bare TiN(100), reaction MoO2Cl2 → MoO2Cl* + Cl* at a full inhibitor layer of CF3COOH (bound by CF3COOH → C2O2F3* + ½ H2; 5.6 per nm²), 1.78 nm² cell by optB88-vdW//r²SCAN+rVV10 (remark: not checked against measurements) → reaction energy from the separated reactants to the adsorbed products 2.54 eV